Computed values

TaW2Mo2C5 in P3m1, P3m1 order with 20% unlike pairs by PET-OMat-S (machine-learned potential) → mean atomic volume 10.7 Å^3/atom